Computed values

Crystal; Symmetry; System; Functional; Remark; Result
clean TiN(100); -; "bis(ethylcyclopentadienyl)ruthenium adsorbed on a full inhibitor layer of 1-hexyne (bound by BuCCH → C6H9* + ½ H2; 5.6 per nm²), less one molecule per cell,, surface cell area 1.78 nm²"; transition-state theory on rev-vdW-DF2//r2SCAN+rVV10; "not checked against measurements; its electronic state is in doubt; with estimated vibrations"; log10(k_des/s⁻¹) for molecular desorption at 150 °C 12.4
gas-phase reaction V(SH)4 → V(SH)3 + SH; -; -; ωB97M-V//PBE0-D3(BJ); "not checked against measurements; unsure, as CCSD(T) disagrees"; "bond strength as the dissociation enthalpy at T = 298 K 232.4 kJ/mol; reaction Gibbs energy, Δ_rG, at T = 298 K and p = 1 bar 181 kJ/mol; reaction Gibbs energy, Δ_rG, at T = 500 K and p = 1 bar 147 kJ/mol; reaction Gibbs energy, Δ_rG, at T = 700 K and p = 1 bar 114 kJ/mol"
clean Cu(100); -; ordered monolayer of the phosphonic acid C12H11O3P (R-PO(OH)2 → RPO3H* + ½ H2, R = biphenyl-4-yl), 4.51 molecules/nm², 2 per cell; optB88-vdW on rev-vdW-DF2 geometries; "not checked against measurements; noisy by about 0.05 eV"; WF of the uncoated surface 4.83 eV
Si(111), with one H on each top Si atom; -; etch step (*Si)GeBr3 + HCl(g) → *SiH + GeBr3Cl(g) (HCl breaking the last Ge-Si back bond), 1.15 nm² cell; r2SCAN+rVV10; -; "ZPE correction to the activation energy from the adsorbed state -0.09 eV; zero-point correction to the barrier measured from the separated reactants -0.06 eV; zero-point vibrational energy (ZPVE) correction to the pre-reaction adsorption energy 0.03 eV; change in zero-point energy from isolated reactants to isolated products 0.05 eV"
gas-phase reaction GaBr3 + HF → GaFBr2 + HBr; -; -; PBE0-D3(BJ); -; "magnitude of the imaginary frequency at the transition state 323 1/cm; length of the F-H bond being cleaved at the first-order saddle point 1.444 Å; length of the Ga-Br bond being cleaved at the first-order saddle point 2.615 Å; R_TS(Br-H) for bond formation 1.530 Å; R_TS(Ga-F) for bond formation 1.835 Å"
a-In-Zn-O (cation ratio In:Zn = 1:1); -; O atom (bonded to 3 In and 1 Zn at 2.19 to 2.26 Å), pristine structure from quench run 2; DFT-r2SCAN; "such values missed their lab check; a learned potential made the glass"; "oxygen-17 quadrupolar coupling C_Q -2.61 MHz; asymmetry parameter η of the electric field gradient tensor 0.39"
the reaction 2 TiI4(g) + SiCl4(g) + 4 H2(g) → TiSi(s) + TiCl4(g) + 8 HI(g); -; -; CCSD(T) with measured sublimation enthalpies and rev-vdW-DF2's formation energy of the solid; -; heat of reaction at 298 K (ΔH) 5.13 eV
silicon adatom on the (321) surface of molybdenum; -; -; rev-vdW-DF2; -; smallest bond length between Si of the adsorbate and Mo of the surface 2.51 Å
Pt5AgSi; P4/mmm; -; r2SCAN + Boltzmann transport with electron-phonon scattering; this method missed its lab check on Hall coefficients for a constant mean free path; "weak-field ordinary Hall coefficient at 295 K with the magnetic field along the a axis -0.759 ×10⁻¹⁰ m³/C; R_H (ordinary, B → 0, B ∥ c, T = 295 K, negative if electron-like) -2.58 ×10⁻¹⁰ m³/C; ordinary ⟨R_H⟩ (295 K, B → 0, orientation average) -1.37 ×10⁻¹⁰ m³/C; μ_Hall (295 K, e-ph scattering only, from direction-averaged quantities) 10 cm² V⁻¹ s⁻¹"
gaseous GaCl2(NSi2H6); -; name: dichloro(disilylamido)gallium; ωB97M-V//ωB97X-D3(BJ); -; "E(cation, optimized) − E(cation, neutral geometry) -0.60 eV; energy of the optimised anion relative to the vertically formed anion -1.56 eV"
Ir(CH2CHCH2)3(ad) → Ir(CH2CHCH2)2(CH2CHCH)(ad) + H(ad) on Al/Ir-terminated IrAl(110) precovered with CH2CHCH2 at 2.8 × 10¹⁴ cm⁻²; -; supercell area of 1.79 nm²; rev-vdW-DF2; this method missed its lab check on clean surfaces' barriers; "energy barrier for the surface reaction from the adsorbed initial state 0.46 eV; energy of the activated complex relative to the reactant in the gas phase -0.18 eV"
a-In2O3; -; "O atom (bonded to 4 In; 2.33 Å from the defect) at an O vacancy holding two H (charge +2; as one H on metal and a hydroxyl; the missing O was bonded to 4 In; nearest metals In at 2.0 Å, In at 2.3 Å, In at 2.4 Å, In at 3.0 Å and In at 3.7 Å)"; DFT-r2SCAN; "such values missed their lab check; a learned potential made the glass"; "oxygen-17 quadrupolar coupling C_Q 4.73 MHz; asymmetry parameter η of the electric field gradient tensor 0.23"
single layer of MoS2; -; one impact of a neutral 25 eV Xe atom, incident along the normal, on a line that passes 1.44 Å from S at the top and 1.89 Å from S at the top, slab at 0 K, at the moment of the greatest force on the projectile; r2SCAN+rVV10 on r2SCAN geometries; "not checked against measurements; one trajectory, not a mean"; relative potential energy (reference: substrate at rest, projectile far from the surface) 9.84 eV
gaseous LuI2; -; name: lutetium diiodide; r2SCAN-D4//ωB97X-D3(BJ); "not checked against measurements; probably a little low, as the bonds to iodine come out too short"; "vertical electron affinity 1.46 eV; VDE (anion) 1.70 eV"
reaction H2* + I* → HI* + H* on Si-terminated hexagonal MoSi2(10-11); -; -; optB88-vdW//rev-vdW-DF2; "not checked against measurements; the surface itself rearranges"; surface reaction energy ΔE, each adsorbate in its own cell 0.86 eV
amorphous In-Ga-Zn oxide (In:Ga:Zn = 3:1:1); -; "In atom (neighbours O at 2.01, 2.04, 2.06 and 2.16 Å; nearest metal Ga at 3.13 Å; 2.31 Å from the defect) at an O vacancy (charge +1; the missing O was bonded to 2 In and 1 Ga; nearest metals In at 1.7 Å, Ga at 2.0 Å, In at 2.3 Å, In at 3.0 Å and In at 3.4 Å)"; DFT-r2SCAN; "not checked against measurements; a learned potential made the glass; it may ionize in a larger cell; this method's Ga and In couplings were 30 to 70% too small in two measured radicals; the isotropic part lacks core polarization; this form is never the stable one in HSE06"; "isotropic hyperfine constant A_iso of ¹¹⁵In 236 MHz; smallest-magnitude principal value of the ¹¹⁵In hyperfine tensor 225 MHz; ¹¹⁵In hyperfine coupling tensor principal component (intermediate in magnitude) 226 MHz; ¹¹⁵In hyperfine interaction along the principal axis of strongest coupling 257 MHz"
(2×2)-O_hcp/Ru(0001) at θ_O = 0.25; -; "surface O atom (bonded to 3 Ru, and to Si of the adsorbate; 0.2 Å above the adsorbate-free surface's top heavy atom) beside intact adsorbed Si2Cl6, areal coverage of 0.99 per square nanometer"; r2SCAN ΔSCF on r2SCAN+rVV10 geometries; "its lab check passed, but had no case like this; at best metastable, as a reacted form is lower"; O 1s XPS peak position on a Fermi-referenced binding-energy scale calibrated with one measured line 530.73 eV
α-cristobalite SiO2(101) with 4.9 single silanols per nm²; -; reaction O-H* + MoCl5 → O-MoCl4* + HCl, 1.63 nm² cell; HSE06-D3(BJ)//r2SCAN+rVV10; not checked against measurements; "adsorbed-product state energy with respect to the isolated reactants -1.10 eV; ΔE_r for non-interacting reactants going to non-interacting products -0.75 eV; gaseous product desorption energy 0.35 eV"
Si2ON2; Cmc21; interstitial Fe (Fe(i)); DFT-HSE06; "a lower state may be missing; this method missed its lab check on levels"; "ZPL position for electron capture by a center of charge +2 4.08 eV; E_rel (e⁻ capture at q = +2) 0.85 eV; average phonon energy for electron capture in charge state +2 80 meV; lower bound on the Huang–Rhys factor S for electron capture in charge state +2 10.6; classical energy barrier to non-radiative electron capture by the defect in charge state +2 3.09 eV; E_em (radiative e⁻ capture, initial charge +2) 3.23 eV"
reaction Pt(acac)* + H* → Pt* + Hacac* on Pt(111); -; Hacac: acetylacetone (enol), acac: acetylacetonate; harmonic transition-state theory on RPBE//rev-vdW-DF2; "the saddle is only one stage's, and another may be higher; DFT didn't follow the whole path"; "log10 of the forward rate constant in s⁻¹ at 200 °C, per site at unit coverages -4.3; log10 of the forward rate constant in s⁻¹ at 300 °C, per site at unit coverages -1.6; log10 of the forward rate constant in s⁻¹ at 400 °C, per site at unit coverages 0.3; log10 k_b (s⁻¹ per site, unit coverages) at 300 °C 10.8"
6-cation-layer rutile (P42/mnm) SnO2(101) slab in vacuum; -; each surface carrying 1 added HF per 27 Å²; r2SCAN+rVV10; not checked against measurements; "CN_eff (cation layer 1 from the surface, two-face average) 5.3; CN_eff (cation layer 2 from the surface, two-face average) 6.0; CN_eff (cation layer 3 from the surface, two-face average) 6.0"
gaseous PH2Et; -; name: ethylphosphine; ωB97M-V//ωB97X-D3(BJ); -; "P 3p character of the orbital vacated on vertical ionization 70 %; P 3s character of the orbital vacated on vertical ionization 12 %; C 2p character of the orbital vacated on vertical ionization 10 %; H 1s character of the orbital vacated on vertical ionization 6 %; hole-orbital RMS radius (vertical ionisation) 1.6 Å"
antipolar orthorhombic (Pbca) ZrO2 with Ce on 12.5% of the cation sites, with the dopants filling adjacent cation planes in turn, normal to the polar phase's a axis; -; fully relaxed Zr28Ce4O64 supercell; DFT-PBEsol; -; "shortest edge length of the pseudo-cubic unit cell 5.076 Å; middle pseudocubic lattice parameter 5.115 Å; largest pseudocubic lattice parameter 5.287 Å"
gas-phase dissociation AlH2(NEtMe) → AlH2 + NEtMe; -; -; B2GP-PLYP-D3(BJ)//ωB97X-D3(BJ); not checked against measurements; bond strength (BDE, 0 K) 4.04 eV
an O vacancy near the interface of amorphous Al2O3 on amorphous InGaZn4O7; -; 4.1 Å into the amorphous Al2O3 from interface 1, at a site bonded to 3 Al; DFT-HSE06; "one site in one model; one charge is only metastable; not converged with the cell's size; this method missed its lab check; includes rebonding"; "vertical transition level relative to the a-InGaZn4O7 valence band maximum, q = 0 → +1 1.25 eV; reorganisation energy released in charge state +1 after vertical charge transition from 0 1.65 eV; configuration-coordinate difference ΔQ between the +1 and 0 charge states 4.0 amu^½ Å"
Ir(Me-amd)(CO)2 adsorbed on Si-terminated IrSi(011) (axes b < a < c); -; Me-amd: N,N'-dimethylacetamidinate; r2SCAN+rVV10//rev-vdW-DF2; the same calculation in rev-vdW-DF2 missed its lab check on binding energies; "adsorption Gibbs free energy ΔG_ads(T, p) at T = 200 °C and p = 10 Pa, harmonic approximation -2.44 eV; adsorption Gibbs free energy ΔG_ads(T, p) at T = 300 °C and p = 10 Pa, harmonic approximation -2.09 eV; adsorption Gibbs free energy ΔG_ads(T, p) at T = 400 °C and p = 10 Pa, harmonic approximation -1.74 eV"
NiSi2; Fm-3m; site-exchange disorder, long-range order parameter S = 0.74, with 1 fully ordered and 0 fully disordered; DFT-PBEsol; -; "theoretical density 4.78 g/cm^3; volumetric strain with respect to the ideal crystal with an equal number of sites (error bar of at least 0.5 percentage points) 1.8 %"
polar orthorhombic (Pca21) ZrO2 with Mo on 12.5% of the cation sites and compensating vacancies on 6.25% of the cation sites; -; stress-free, one quasi-random Zr26Mo4O64 cell; DFT-HSE06; "not checked against measurements; the polar phase is strongly distorted"; theoretical electronic band gap (counting any defect levels) 3.71 eV
a-In-Ga-O (cation ratio In:Ga = 1:5); -; "In atom (bonded to 6 O; 3.65 Å from the defect) at an O vacancy holding two H (charge 0; as two H on metals; the missing O was bonded to 1 In and 3 Ga; nearest metals Ga at 2.1 Å, Ga at 2.1 Å, In at 2.3 Å, Ga at 2.8 Å and In at 3.5 Å)"; DFT-r2SCAN; "not checked against measurements; a learned potential made the glass; with the core hole its sign may differ"; "initial-state In 1s binding energy relative to the average for indium in the defect-free film -0.19 eV; defect-induced initial-state shift in the In 1s binding energy of the same atom -0.15 eV"
interstitial O in amorphous Ga2O3; -; at a site where it rests at charge 0 as a peroxide ion, with O bonded to Ga at 1.97 Å, Ga at 1.98 Å, and O bonded to Ga at 1.94 Å, Ga at 1.95 Å, Fermi level at the conduction band minimum, against ½O2; HISS; "a learned potential made the glass; not checked against measurements, and a related check on crystals missed; one site in one model"; "formation energy at charge 0 0.87 eV; formation energy at charge -2 -3.00 eV"
rutile TiO2–HfO2 with (001) superlattice ordering; -; 3 and 1 cation planes in turn, stress-free, space group Imma, the ideal rutile cell's axes a ≤ b, single domain at 0 K and fixed strain; DFT-PBEsol; "the same calculation in r2SCAN+rVV10 missed its lab check; undoped rutile TiO2 comes out much too soft"; "out-of-plane dielectric constant between fields of ±1 MV/cm 212; change in cross-plane polarization from 0 to 1 MV/cm 18.69 μC cm⁻²; energy stored per unit volume at 1 MV/cm along the layer normal 7.81 J/cm³"
cyclo[CH2CH2CH2CH2CH2CH2CH2CH]* → cyclo[CH2CH2CH2CH2CH2CH2CHCH]* + H* on Al-terminated θ-CuAl2(001); -; -; RPBE//rev-vdW-DF2; not checked against measurements; surface reaction energy ΔE, each adsorbate in its own cell 0.28 eV